* Zr2Cu3Ga [#69]: r2SCAN meta-GGA n(Ga 4p) per atom summed over filled states 2.7, centroid of the occupied Ga 4p PDOS (E_F = 0) -2.76 eV